Task: estimate the BEEF-vdW result for a neutral Au-on-In antisite (site 1 of 2) in Au15AgIn4 [P4/mmm] (40-atom cell).
Answer: density of electronic states g(E) within roughly 0.4 eV on either side of the Fermi level 0.316 states/eV per atom